Zn5Ga2Al12 in Immm / r2SCAN meta-GGA / Zn 3d projected DOS at the Fermi level (states/eV per Zn atom): 0.017 / Ga 4s projected DOS at the Fermi level (states/eV per Ga atom): 0.11 / Ga 4p projected DOS at the Fermi level (states/eV per Ga atom): 0.29 / Al 3p projected DOS at the Fermi level (states/eV per Al atom): 0.26
tetragonal Cs2MnBr2Cl4 in #139 / r2SCAN+U+rVV10 shifted to the HSE06 gap / refractive index for 589 nm light polarised normal to the c axis: 2.44 / nc(589 nm): 3.26